Ga2AlN3 (space group I-4m2, No. 119), at 7.5 gigapascals by DFT (r2SCAN) → average volume per atom 11 Å³/atom